First-principles data

With PBEsol, we obtain for Al4AsSb3 (Cm) (remark: without LO-TO splitting) a highest-frequency Γ mode without LO–TO splitting of 344 cm^-1.
Calculations on Mg2CdZnO4 (Amm2) with r²SCAN (remark: without LO-TO splitting) yield a highest-frequency Γ mode without LO–TO splitting of 604 cm^-1.
With PBE+D3(BJ), we obtain for PtPBr (P3m1) (remark: without LO-TO splitting) a highest-frequency Γ mode without LO–TO splitting of 377 cm^-1.
With MACE-MPA-0 (machine-learned potential), we obtain for MgAu2Al (P63/mmc) (remark: without LO-TO splitting) a highest-frequency Γ mode without LO–TO splitting of 269 cm^-1.